Task: estimate the DFT-r2SCAN result for the ($\mathrm{N_{O}}$–$\mathrm{V_{La}}$) defect complex in A-lanthanum(III) oxide (charge +1, at a 4-fold site of O, C1 symmetry, local vibrational mode: the highest of 3) (remark: its lab check passed, but had no case like this).
Answer: harmonic frequency 1058 cm^-1 and harmonic frequency ω with nitrogen-15 substituted for the defect's nitrogen-14 atom 1038 cm^-1

Q: What does DFT-r2SCAN give for Mo on In's site next to interstitial O in bixbyite In2O3 (space group Ia-3) (charge 0, C1 symmetry, local vibrational mode: the 3rd highest of 6, mostly of atoms other than the defect's O) (remark: its lab check passed, but had no case like this)?
A: The harmonic frequency is 683 cm^-1 and the ω$_{harm}$ (¹⁶O→¹⁸O at defect O) is 680 cm^-1.

Q: What does HSE06 at r2SCAN's lattice give for C on O's site next to Si on Hf's site in HfO2 (space group Pca21) (charge +2, at a 4-fold site of O, C1 symmetry, local vibrational mode: the 2nd highest of 3) (remark: its lab check passed, but had no case like this; the structure may be metastable in r2SCAN)?
A: The ω$_{harm}$ (96-site cell, 1 k-point) is 909 cm^-1.

Q: What does PBEsol at r2SCAN's lattice give for the ($\mathrm{Mn_{Ga}}$–$\mathrm{P_{N}}$) defect complex in gallium(III) nitride (GaN) (charge +1, Cs but nearly C3v symmetry, local vibrational mode: the 2nd highest of 3, in a phonon gap) (remark: its lab check passed, but had no case like this)?
A: The harmonic frequency is 413 cm^-1.

Q: What does DFT-PBEsol give for the band of the symmetric C-H stretch of CH3 bonded to N (one mode per cell) at the reacting site after the step SiMe3(NMe2) → SiMe3* + NMe2* on bare p(2x2) Ge(100) slab with buckled Ge–Ge dimers (cell area 1.3 nm²) (remark: the product may have lower forms)?
A: The harmonic vibrational frequency is 2844 cm^-1.

Q: What does r2SCAN+rVV10 give for the band of the O-C stretch of CH3 bonded to O (mixed with the Si-O stretch of O bonded to Hf and Si; 2 modes per cell) at the reacting site after the step O-H* + O-Hf(OMe)3* → (O)2Hf(OMe)2* + MeOH (earlier: Hf(OMe)4 monomer binds at O-H and loses OMe as MeOH) on SiO$_2$ (amorphous, surface OH: 4.1 nm⁻²) (cell area 1.5 nm²) (remark: such values missed their lab check in r2SCAN+rVV10; one small patch, and a learned potential made the glass; the product may have lower forms)?
A: The harmonic band position averaged over modes with intensities as weights is 1107 cm^-1 and the harmonic frequency with H replaced by D is 1121 cm^-1.

Q: What does r2SCAN+rVV10 give for the band of the bend of OH bonded to two Al (the 3rd highest in wavenumber of 4 such; one mode per cell) at the reacting site after the step O-H* + Si(nPr)Cl3 → O-Si(nPr)Cl2* + HCl on hydroxylated α-Al$_2$O$_3$(0001) surface with 15.3 bridging OH groups per nm² (cell area 1.4 nm²) (remark: such values missed their lab check in r2SCAN+rVV10; the product may have lower forms)?
A: The harmonic vibrational frequency is 825 cm^-1 and the harmonic frequency with H replaced by D is 666 cm^-1.

Task: estimate the DFT-PBEsol result for the band of the scissor of GeH2 bonded to Ge and Si (one mode per cell) at the reacting site after the step Ge2H6(g) → Ge2H5* + H* (at two bonded surface atoms (bare Si and bare Si)) on otherwise H-covered Si(110) (1.3 nm² cell) (remark: the product may have lower forms).
Answer: harmonic vibrational frequency 808 cm^-1

Task: estimate the r2SCAN+rVV10 result for the band of the rock of BH2 bonded to two Si (mixed with the twist of BH2 bonded to two Si; one mode per cell) at the reacting site after the step B2H6(g) → BH3* + BH3(g) (at the two atoms of one dimer (bare Si and bare Si)) on Si$_{0.25}$Ge$_{0.75}$(001)-(2×1) with all other surface sites capped by H (cell area 2.5 nm²) (remark: the product may have lower forms).
Answer: harmonic vibrational frequency 579 cm^-1 and harmonic frequency with H replaced by D 470 cm^-1

Q: What does RPBE at r2SCAN's lattice give for the ($\mathrm{Be_{In}}$–$\mathrm{N_{P}}$) defect complex in indium(III) phosphide (InP) (charge +2, Cs symmetry, local vibrational mode: the 3rd highest of 9 found about its light atoms, an asymmetric P-Be-P stretch)?
A: The ω$_{harm}$ (64-site cell, 1 k-point) is 591 cm^-1.

Task: estimate the DFT-PBEsol result for the band of the antisymmetric Si-N stretch of N bonded to Hf and two Si (one mode per cell) at the reacting site before the step N-HfCl(NH2)2* + NH3 → N-Hf(NH2)3* + HCl (earlier: HfCl4 binds at N-H and loses Cl as HCl, then NH3 replaces the grafted group's Cl with NH2, releasing HCl (twice)) on β-Si$_3$N$_4$(0001) with NH$_2$ and NH coverages of 6.0 and 6.0 nm⁻² (cell area 1.5 nm²) (remark: such values missed their lab check in r2SCAN+rVV10).
Answer: harmonic vibrational frequency 1066 cm^-1

Task: estimate the r2SCAN+rVV10 result for the band of the symmetric N-C stretch of CH3 bonded to N (one mode per cell) at the reacting site before the step NMe2* → NMe* + CH3* (earlier: NMe2 is adsorbed alone) on bare Ru(0001) surface (cell area 1.0 nm²) (remark: such values missed their lab check in r2SCAN+rVV10).
Answer: harmonic vibrational frequency 924 cm^-1 and harmonic frequency with H replaced by D 804 cm^-1

Q: What does rev-vdW-DF2 give for the band of the bend of OH bonded to two Zn (one mode per cell) at the reacting site before the step O-H* + TiCl4 → O-TiCl3* + HCl on amorphous InGaZnO4 with 6.9 OH per nm² (1.2 nm² cell) (remark: such values missed their lab check in r2SCAN+rVV10; one small patch, and a learned potential made the glass)?
A: The harmonic vibrational frequency is 887 cm^-1.

Q: What does DFT-r2SCAN give for the ($\mathrm{C_{Si}}$–$\mathrm{H_{i}}$) defect complex in zinc-blende SiGe (an ordered alloy, charge 0, C3v symmetry, local vibrational mode: the 4th highest of 4)?
A: The harmonic frequency is 486 cm^-1, the harmonic frequency with the defect's H replaced by D is 471 cm^-1 and the harmonic vibrational wavenumber after ¹²C → ¹³C isotopic substitution of the defect's C is 471 cm^-1.

Task: estimate the rev-vdW-DF2 result for the band of the rock of CH3 bonded to Si (mixed with the antisymmetric Si-C stretch of CH3 bonded to Si; the 3rd highest in wavenumber of 3 such; 2 modes per cell) at the reacting site after the step SiMe3(NMe2) → SiMe3* + NMe2* on bare Ag(111) surface (cell area 1.2 nm²) (remark: such values missed their lab check in r2SCAN+rVV10; the product may have lower forms).
Answer: harmonic band position averaged over modes with intensities as weights 662 cm^-1

Q: What does rev-vdW-DF2 give for the band of the symmetric Mo-N stretch of N bonded to two C and two Mo (mixed with the motion of the slab's own bonds; one mode per cell) at the reacting site before the step NMe2* → MeN=CH2* + H* (earlier: NMe2 is adsorbed alone) on bare Mo(110) surface (cell area 1.1 nm²) (remark: such values missed their lab check in r2SCAN+rVV10)?
A: The harmonic vibrational frequency is 313 cm^-1.

Task: estimate the PBEsol at r2SCAN's lattice result for a $\mathrm{Be_{Ga}}$ center in CuAu-I ordered InGaAs$_2$ (space group P$\bar{4}$m2) (In and Ga in alternate (001) planes (the real alloy is mostly random), charge -1, D2d symmetry, local vibrational mode: the highest of 2, 2-fold degenerate).
Answer: ω$_{harm}$ (64-site cell, 1 k-point) 448 cm^-1

Q: What does RPBE at r2SCAN's lattice give for As on C's site next to interstitial C in C (space group Fd-3m) (charge +2, C1 but nearly Cs symmetry, local vibrational mode: the 3rd highest of 3 found about its light atoms, mostly of atoms other than the defect's C)?
A: The harmonic frequency is 1439 cm^-1.

Q: What does HSE06 at r2SCAN's lattice give for the ($\mathrm{N_{i}}$–$\mathrm{N_{i}}$) defect complex in aluminum nitride (AlN) (charge 0, C1 symmetry, local vibrational mode: the 2nd highest of 3, mainly a stretch of N-N)?
A: The harmonic frequency is 1250 cm^-1.